1. NaLiBi (Pmmn), (100) surface: r2SCAN+rVV10 work function 3.44 eV
2. Ag₄Hg₃Sn₂Se₉ (P1): a search for surface states (r2SCAN+rVV10) (remark: may differ on a face or cut of like energy; a narrow gap among heavy atoms, without spin-orbit coupling) surface band gap (semilocal DFT) 0.48 eV
3. MgSn₃Br₈ (R3̄m): r2SCAN+rVV10 cell volume per atom 31.7 Å³ per atom
4. CePt2In6Sn (I4/mmm): r2SCAN+rVV10 net spin moment 0.00 Bohr magnetons per atom
5. CeSiO (Cmcm): r²SCAN largest atomic magnetic moment 0.48 Bohr magnetons, saturation magnetisation μ_0M_s 0.00 T, spin polarization ratio at the Fermi energy (absolute value) 0.00 %, energy of the lowest non-ferromagnetic order relative to the ferromagnetic state -9 meV per magnetic atom
6. MnTiSe₄ (P2/m): r2SCAN+U+rVV10 cell volume per atom 22.0 Å³ per atom
7. Zn2P2Se6 (C2/m): r2SCAN+rVV10 shear elastic modulus 18 GPa, E-modulus 45 GPa
8. NaAgTe(1 0 1) (Pnma): r2SCAN+rVV10 γ_surf 0.44 J/m2